r²SCAN+rVV10 gives CBi2 in Pc a density of 9.09 g/cm^3, an energy relative to competing phases of 29 meV atom⁻¹, a cohesive energy Ec of 4.24 eV per atom and a DOS(EF) of 0.08 per eV per atom.
r²SCAN+rVV10 predicts that PtRh2Se5 in #2 has a density of 8.50 g/cm^3, an energy relative to competing phases of 24 meV atom⁻¹, a cohesive energy Ec of 4.38 eV per atom and a DOS(EF) of 0.17 per eV per atom.